{"formula": "Y₂Se₃", "sg": "Pnma", "xc": "r2SCAN+rVV10 with independent particles and HSE06's gap, where absorption reaches 1 per μm", "remark": "0.68 eV above the gap", "photon energy at α = 1 × 10⁴ cm⁻¹ [eV]": 1.74}
{"formula": "γ-MgH₂", "xc": "DFT-r2SCAN", "shear modulus [GPa]": 36, "Young's modulus E [GPa]": 88}
{"formula": "BaS2", "sg": "I4/mcm", "xc": "r2SCAN+rVV10", "formation energy from the elements [eV atom⁻¹]": -1.67}
{"formula": "LiVRhGa", "sg": "F-43m", "case": "gap: G0W0, wavelength: 589, thickness: 500", "xc": "r2SCAN+rVV10", "calculated Kane energy EP of the lowest direct interband transition [eV]": 0.24}